First-principles data

r²SCAN predicts that tetragonal Cu₂CdGeSe₄ (-1.5% biaxial strain in the (100) plane) has a ΔE vs. the undeformed cell of 2.379 meV per atom and a mean in-plane stress σ_∥ (positive = tensile) of -1.046 GPa. optB88-vdW gives Al5 Nb1 W2 (I4/mmm, #139) a density of states within about 0.2 eV of the Fermi energy of 0.558 states/eV per atom.